Simulation summary

crystal & space group & theory & calculated electronic band gap [eV] \\
\hline
Zr3TiO8 & P-43m & HSE12 & 5.74 \\